- WSi2(110)/wz-Al0.86B0.14N(0001)/WSi2(110) stack in short circuit, 8 cation planes thick, ordered alloy with zigzag chains of the rarer cation, tetragonal WSi2 strained to fit the film, single domain, planes counted from the interface that the polarization points away from: r2SCAN+rVV10 (remark: not checked against measurements; an interface reacted) out-of-plane polar cation-anion offset in cation plane 7 0.55 Å, out-of-plane polar cation-anion offset in cation plane 8 0.57 Å
- GaSe-prototype AlS (one layer) over a polar α-In2Se3-prototype Ga2S3 monolayer, 1×1 over 1×1 cells, polar monolayer strained to match, polarization oriented toward GaSe-type AlS on the side with the fourfold-coordinated metal: r2SCAN+rVV10 (remark: not checked against measurements) conduction band offset (GaSe-type AlS's edge minus the polar layer's) -0.720 eV, conduction band edge of GaSe-type AlS relative to the vacuum below the polar layer -5.681 eV